Computed values

| Crystal | Symmetry | System | Theory | Remark | Result |
|---|---|---|---|---|---|
| tetragonal Y2CdGe2 | P4/mbm | point defect Ga_Cd, 1 in 6 | SOGGA | - | near-Fermi-level density of states (DOS, window half-width ≈ 0.4 eV) 0.308 states/eV per atom |
| hexagonal Ca2Mg3Zn | P6_3/mmc | neutral point defect V_Mg, 36-atom cell | r2SCAN+D4 | - | near-Fermi-level density of states (DOS, window half-width ≈ 0.4 eV) 0.556 states/eV per atom |
| NbO2 | Cmcm | - | optB88-vdW | - | near-Fermi-level density of states (DOS, window half-width ≈ 0.4 eV) 0.440 states/eV per atom |
| tetragonal Zr4IrPt | P4/mcc | - | r2SCAN meta-GGA | doubtful: the average over energy may be far from the value at the Fermi level itself, and can even change the other way | near-Fermi-level density of states (DOS, window half-width ≈ 0.4 eV) 1.098 states/eV per atom |
| tetragonal Rb5Hg19 | I4/m | neutral point defect V_Rb (16-fold site), 24-atom cell | r2SCAN meta-GGA | - | near-Fermi-level density of states (DOS, window half-width ≈ 0.4 eV) 0.325 states/eV per atom |
| NbAu2 | P6/mmm | Zr substituting for Nb, 1 in 9 | r2SCAN-L | - | near-Fermi-level density of states (DOS, window half-width ≈ 0.4 eV) 0.366 states/eV per atom |
| trigonal Zr3Ti3GeSi2 | P31m | point defect Hf_Ti, 1 in 9 | DFT (PBEsol) | - | near-Fermi-level density of states (DOS, window half-width ≈ 0.4 eV) 0.768 states/eV per atom |
| Fe3Al2Si | P-3m1 | - | optB88-vdW | doubtful: the run may have ended in a false, metastable or unconverged electronic or spin state | near-Fermi-level density of states (DOS, window half-width ≈ 0.4 eV) 0.978 states/eV per atom; largest atomic spin magnetic moment 0.001 μ_B |
| rhombohedral Sc4RuCu2Ga | R-3m | point defect Ge_Ga, 1 in 4 | r2SCAN meta-GGA | - | near-Fermi-level density of states (DOS, window half-width ≈ 0.4 eV) 0.565 states/eV per atom |
| monoclinic Ta4Nb2TiC7 | Cm | neutral point defect V_C (site 7 of 7), 42-atom cell | r2SCAN-L | - | near-Fermi-level density of states (DOS, window half-width ≈ 0.4 eV) 0.354 states/eV per atom |
| orthorhombic RuW3Ni2Cu2Al8 | Fmmm | - | HISS+SOC | - | near-Fermi-level density of states (DOS, window half-width ≈ 0.4 eV) 0.319 states/eV per atom |
| orthorhombic Ca2Ir5B4 | Fmmm | neutral point defect V_Ir (site 3 of 3), 44-atom cell | HSE06 hybrid DFT | - | near-Fermi-level density of states (DOS, window half-width ≈ 0.4 eV) 0.244 states/eV per atom |
| monoclinic Ag2Pt2AlGa | Pm | - | MS-B86bl | - | near-Fermi-level density of states (DOS, window half-width ≈ 0.4 eV) 0.248 states/eV per atom |
| hexagonal YRh6Si4 | P-6m2 | point defect Pd_Rh (4-fold site), 1 in 18 | DFT (PBEsol) | - | near-Fermi-level density of states (DOS, window half-width ≈ 0.4 eV) 0.365 states/eV per atom |
| Ba2Ag | P31m | - | DFT (PBEsol) | - | near-Fermi-level density of states (DOS, window half-width ≈ 0.4 eV) 1.145 states/eV per atom |
| tetragonal Ti3VC2N2 | P4/mmm | neutral point defect v_Ti (next to 4 C and 2 N), 32-atom cell | DFT (PBEsol) | - | near-Fermi-level density of states (DOS, window half-width ≈ 0.4 eV) 0.404 states/eV per atom |